NiAl (Pm-3m), Ru on Al's site; r²SCAN (remark: not checked against measurements); E_sol(Ru), μ_Ru = E_bulk(Ru), μ_Al = E_bulk(Al): 2.23 eV
CH₃CH₂C(O)CHCHCCH/Mo(110) adsorption system; detailed balance with unit sticking on r2SCAN+rVV10//rev-vdW-DF2 (remark: the same calculation in rev-vdW-DF2 missed its lab check on binding energies); log10 of the desorption rate constant in s⁻¹ at 200 °C: -51.5; log10 of the desorption rate constant in s⁻¹ at 300 °C: -38.8; log10 of the desorption rate constant in s⁻¹ at 400 °C: -30.0
gaseous Ge(OEt), name: ethoxogermanium; ωB97X-D3(BJ); Ge–O distance: 1.773 angstrom
free-standing (110) film of 8 cation layers cut from zinc blende (F-43m) GaN, bare slab, Miller indices for a 4.5 × 4.5 × 4.5 Å cell; r2SCAN on r2SCAN+rVV10 geometries (remark: not checked against measurements); surface energy σ (mean of both faces): 2.03 J m⁻²; ΔE vs. bulk WZ (P63mc): 467.3 meV per cation; energy of the crystal that it was cut from relative to the bulk wurtzite (P63mc) phase: 13.8 meV per cation; absolute electrostatic potential energy difference between the vacuum regions on either side of the slab: 0.00 eV
amorphous In-Ga-Zn-O (In:Ga:Zn = 1:4:1), Ga atom (bonded to 5 O at 1.89 to 2.00 Å), no defects, quench #2; r2SCAN with semicore states (remark: such values missed their lab check; a learned potential made the glass); C_Q(⁷¹Ga): 12.9 MHz
substitutional Mn_Ti at the 180° domain boundary on (100) in tetragonal PbTiO₃, a, b lattice-matched to SrTiO₃, defect charge 0 e, position (0.5, 0.5, 0.5) in fractions of the non-polar parent unit cell, 1 defect/65 Å² of domain wall; LDA on r2SCAN+rVV10 geometries (remark: not checked against measurements); energy of attraction between the defect and the domain wall (negative if they repel): 0.112 eV; absolute difference in defect energy between the two domains: 0.001 eV
bond-cleaving attack of F⁻ in water on the Sn–N bond of Sn(OH)₃-NHSn(OH)₃ (a model cluster for an oxidized Sn nitride surface), 3 additional explicit waters, etchant concentration 1 mol/L, via initial coordination of the entering group to the metal; r2SCAN-D4/SMD//B3LYP-D4 (remark: this method missed its lab check; includes the metal's uptake of water; the metal may hold too few waters; forms with a further bridge, which can be much lower, were left out); reactant-complex free energy at 25 °C, referenced to the free reactants: -106.3 kJ/mol; relative Gibbs energy of TS1 (Sn-F formation, 25 °C, separated reactants taken as zero): -89.4 kJ/mol; ΔG(INT) relative to isolated reactants (bond unbroken, new metal-bound group other than H₂O, T = 25 °C): -146.1 kJ/mol; ΔG‡(TS2) with respect to the separated reactants for Sn–N bond scission at 25 °C: -70.2 kJ/mol; ΔG of the product complex vs. separated reactants (25 °C): -139.4 kJ/mol
alpha-quartz germanium dioxide (P3₁21), germanium-site vacancy, charge -1, spin 1/2, about C1 symmetry, nucleus: O with 2 Ge at 1.74 to 1.75 Å, 2.87 Å from the atom with the most spin; DD-PBE0 on HSE06 geometries (remark: this charge is never the stable one); a_iso(¹⁷O): -10.6 MHz; ¹⁷O dipolar hyperfine coupling T (A∥ = a_iso + 2T): -2.56 MHz; CQ(¹⁷O): -7.70 MHz; net spin within the atom's Voronoi cell: 0.014 electrons
MoO₂Cl* on Si-terminated Mo₃Si(110); rev-vdW-DF2; smallest bond length between Mo of the adsorbate and Si of the surface: 2.48 angstrom; shortest molybdenum-molybdenum bond from adsorbate to surface: 2.70 angstrom; smallest bond length between O of the adsorbate and Si of the surface: 1.72 angstrom; smallest bond length between O of the adsorbate and Mo of the surface: 2.21 angstrom; length of the Mo–Cl bond in the adsorbed state: 2.35 angstrom; longest Mo-O bond length in the adsorbate: 2.02 angstrom
a Si dangling bond (backed by two C and one N) near the interface of nitrided SiO2 on 4H-SiC(11-20), 0.6 Å into the 4H-SiC from interface 2, total charge 0, reaction: Si• + H2O → Si-OH + H; HSE06 + transition-state theory with a kT/h prefactor (remark: one path at one site in one model; the bonds that change differ from those named; an end point may not be fully relaxed; the path dips below its start; the reactants have a lower arrangement; not checked against measurements); lg(kf/s⁻¹), ZPE-corrected, at 125 °C: 3.5; lg(kf/s⁻¹), ZPE-corrected, at 400 °C: 7.6
amorphous organosilica (SiCOH) with a quarter of its siloxane linkages replaced by Si-CH₂-Si (represented by Si₃₂C₁₆O₄₈H₃₂), reaction Si-C + HCl → Si-Cl + H-C of one molecule with one Si-C bond, attack on Si bonded to 2 O and 2 C, cleaving one 1.87 Å bond to C that carries 2 H and 2 Si, at 108°, 108° and 120° to that bond, site chosen for low TS energy; r2SCAN on r2SCAN+rVV10 geometries (remark: the same calculation in r2SCAN+rVV10 missed its lab check on reaction energies; the glass is a bond-switching model); overall reaction energy from the free gas molecule and guest-free glass to the product (negative if downhill): 0.24 eV
amorphous SiO₂ with an areal fluorine density of 4.1 atoms/nm², etch step (*O)2SiF2 + HCl(g) → (*O)SiClF2 + *OH (HCl breaking the Si-O back bond), Si site with initial bond lengths Si-F 1.56, 1.58 Å and Si-O 1.60, 1.61 Å, breaking the 1.61 Å bond, 1.45 nm² cell; transition-state theory on HSE06-D3(BJ)//r2SCAN+rVV10 (remark: r2SCAN+rVV10 missed its lab check on barriers; one patch of a glass that a learned potential made; one site of one small amorphous model; the surface is metastable, as it has a lower form); base-10 logarithm of the reaction rate in s⁻¹ per unoccupied site, starting from the gaseous reactant at 1 Torr and 25 °C: -18.7; base-10 logarithm of the reaction rate in s⁻¹ per unoccupied site, starting from the gaseous reactant at 1 Torr and 250 °C: -9.7; base-10 logarithm of the reaction rate in s⁻¹ per unoccupied site, starting from the gaseous reactant at 1 Torr and 600 °C: -4.9; log₁₀ of the surface reaction rate constant k (s⁻¹) from the adsorbed state at 25 °C: -14.5; log₁₀ of the surface reaction rate constant k (s⁻¹) from the adsorbed state at 250 °C: -3.6; log₁₀ of the surface reaction rate constant k (s⁻¹) from the adsorbed state at 600 °C: 2.1
HOCl-mediated oxidation of the silicon model compound Si(SiH₃)₃–H at the Si–H bond in aqueous solution, etchant conc. 1 M, single-step oxidation, 3 added explicit H₂O; ωB97M-V/C-PCM//B3LYP-D4 (remark: this method missed its lab check; B3LYP-D4 and ωB97M-V disagree, so the saddle may be misplaced); overall free-energy barrier ΔG‡ (25 °C, largest climb from the reactants or any earlier minimum): 152.8 kJ/mol; log10 of the per-bond transition state theory rate in s⁻¹ at 25 °C in 1 M etchant: -14.0
dissociative attachment process e + SnH₂F → H⁻ + SnHF in the gas phase; B2GP-PLYP-D3(BJ)//ωB97X-D3(BJ) (remark: not checked against measurements); thermodynamic threshold energy at 0 K: 0.91 eV
InGaZnO₄ (amorphous, bare surface), surface Zn atom (bonded to 3 O, and to Cl of the adsorbate; 0.8 Å below the adsorbate-free surface's top heavy atom; one of 2 alike) beside reacted Cl2 (split into Cl (on Zn) and Cl (on O and Zn)), adsorbed at an areal density of 0.86/nm²; r2SCAN ΔSCF on r2SCAN+rVV10 geometries (remark: its lab check passed, but had no case like this; one small patch, and a learned potential made the glass; other products may be lower); Zn 2p3/2 binding energy shift relative to the substrate peak: 0.84 eV; initial-state Zn 2p3/2 chemical shift referenced to the substrate signal: 0.64 eV; ΔBE_final(Zn 2p3/2) vs. substrate peak: 0.20 eV
surface step TiCl* + H* → Ti* + HCl* on TiN(100) terminated by both N and Ti; rev-vdW-DF2 (remark: this method missed its lab check; the saddle is only one stage's, and another may be higher; freeing the products takes more than this barrier; DFT didn't follow the whole path; a reactant or product has no intact minimum); activation energy relative to the separately adsorbed reactants: 2.15 eV
amorphous HfO2 on amorphous InGaZnO4, Ga atom (bonded to 4 O at 1.79 to 1.88 Å; 1.1 Å into the amorphous InGaZnO4 from the interface) in a stack; r2SCAN ΔSCF on HSE06 geometries (remark: atoms' shifts narrowly missed their lab check; one small model of the interface); EB − ⟨EB⟩ for Ga 2p (average taken inside the amorphous InGaZnO₄): -0.19 eV
β-Si3N4(0001) with 6.0 Cl and 6.0 NH per nm², etch step (*N)2(*NH)SiCl + HF(g) + HF(g) → (*N)2(*NH)SiF + HCl(g) + HF(g) (HF replacing Cl, with a second HF as the proton's relay), 1.50 nm² cell; HSE06-D3(BJ)//r2SCAN+rVV10 with a ωB97M-V cluster correction (remark: not checked against measurements); ΔE_ads of the co-adsorbed reactant pair (negative if favorable): -0.52 eV; relative energy of the separated products (separated reactants = 0): -0.54 eV; E(adsorbed products) − E(separated reactants): -0.98 eV; energy cost of releasing both volatile products from the surface into the gas phase: 0.44 eV
Gd-substituted wurtzite AlN (16.7% cation-site substitution), cell and ions relaxed to zero stress, single Al₄₀Gd₈N₄₈ SQS cell; HSE (remark: not checked against measurements); unit-cell dimension a: 3.231 angstrom; lattice parameter c: 5.101 angstrom
BF₃(ads) on surface-fluorinated monoclinic-phase HfO₂(1̄11) with 18.3 F per 100 Å², molecularly adsorbed at 0.76 per nm²; r2SCAN+rVV10 (remark: the surface is metastable, as it has a lower form; a bond of the surface opens); deformation energy of the surface: 0.80 eV; E_def(adsorbate): 1.24 eV; interaction energy of the deformed adsorbate and surface: -2.71 eV; nonlocal dispersion contribution to the adsorption energy: -0.25 eV; change in zero-point energy upon adsorption: 0.03 eV; largest harmonic wavenumber of the adsorbed species: 1412 1/cm
B adatom on W(110); rev-vdW-DF2; smallest bond length between B of the adsorbate and W of the surface: 2.10 angstrom
asymmetric 104° (2 3̄ 5)/(1̄ 0 1̄) GB in MnP-type NiSi with interstitial C, site 18 of 147, sorted from most to least stable with an ML potential, 0.79 solute atoms nm⁻²; r²SCAN (remark: may depend on the cell's size); minimum C-Si distance: 1.87 angstrom; Bader partial charge on the C solute: -2.41 e; C solute Voronoi volume: 9.0 Å³
Si(100)-(2×1), with one F on each dimer atom, O atom (in C2H4O2; bonded to H and C) of reacted acetic acid (inserted into a surface Si-Si bond), coverage 0.85 per nm²; r2SCAN ΔSCF on r2SCAN+rVV10 geometries (remark: other products may be lower); O 1s binding energy (referenced to the vacuum level of the adsorbate-free surface, calibrated to one measured line): 539.16 eV
the reaction AlH2(N(CH3)3)* → AlH2* + N(CH3)3* on Al-terminated γ-TiAl(110); rev-vdW-DF2 (remark: this method puts whole depositions too far uphill); reaction energy with each species adsorbed separately: 0.06 eV
gaseous PdI2⁻, anion of: palladium diiodide; ωB97M-V//ωB97X-D3(BJ); ground state multiplicity M: 2
B-doped rocksalt AlN with 8.33% of the cation sites substituted, cell and ions relaxed to zero stress, single Al₄₄B₄N₄₈ SQS cell; r²SCAN (remark: the same calculation in r2SCAN+rVV10 missed its lab check); ΔE relative to wurtzite: 407.0 meV per formula unit
amorphous Al₂O₃ film surface with an areal OH density of 7.2/nm², reaction O-H* + Mo(NtBu)2(NMe2)2 → O-Mo(NtBu)2(NMe2)* + HNMe2 (Mo(NtBu)2(NMe2)2 = bis(tert-butylimido)bis(dimethylamido)molybdenum) at a full inhibitor layer of ethanol (bound by EtOH + OH* → C2H5O* + H2O; 5.4 per nm²), less one molecule per cell,, A = 1.11 nm², P = 10 Pa; transition-state theory on rev-vdW-DF2//r2SCAN+rVV10 (remark: not checked against measurements; crowded by its periodic images; from a constrained structure, not a true saddle; one patch of a glass that a learned potential made; the slab has a lower form; the top may be a constrained point on the way into the layer; with estimated vibrations); log₁₀ of the net reaction rate per surface site (s⁻¹) at 150 °C, side reactions ignored: -24.8; log₁₀ of the net reaction rate per surface site (s⁻¹) at 250 °C, side reactions ignored: -21.6; log₁₀ of the net reaction rate per surface site (s⁻¹) at 350 °C, side reactions ignored: -19.4
gaseous TeCl(OMe), name: chloro(methoxo)tellurium; ωB97X-D3(BJ); Hirshfeld charge of the tellurium atom: 0.30 e; Hirshfeld charge of the chlorine atom: -0.16 e; methoxo ligand charge (Hirshfeld): -0.15 e
CF₄/fluorinated w-ZnO(101̄0) (11.9 F nm⁻²), molecularly adsorbed at 0.75 per nm²; r2SCAN+rVV10 (remark: the surface is metastable, as it has a lower form); shortest nonbonded distance from F of the adsorbed species to Zn of the substrate surface: 3.01 angstrom; largest change in carbon-fluorine bond length on adsorption: 0.016 angstrom
CHNH adsorbed on Rh(111); rev-vdW-DF2; smallest bond length between C of the adsorbate and Rh of the surface: 1.98 angstrom; smallest bond length between N of the adsorbate and Rh of the surface: 2.04 angstrom; length of the C–H bond in the adsorbed state: 1.10 angstrom; length of the C–N bond in the adsorbed state: 1.35 angstrom; length of the N–H bond in the adsorbed state: 1.03 angstrom
one tin atom on free-standing monolayer 1H-MoSe₂ with a vacancy of one molybdenum and all its six selenium neighbours, adsorption site, 74-atom periodic sheet; HSE06+rVV10 on r2SCAN+rVV10 geometries; E_HOMO − E_vac (atom side): -5.76 eV; energy of the lowest unoccupied state referenced to the atom-side vacuum level: -4.92 eV
Cu (Fm-3m), under a constant hydrostatic tension of 2 GPa; GGA-PBEsol; length of lattice vector a: 3.578 angstrom [measured: Cu (cubic, Fm-3m) at ambient pressure: a = 3.61 Å]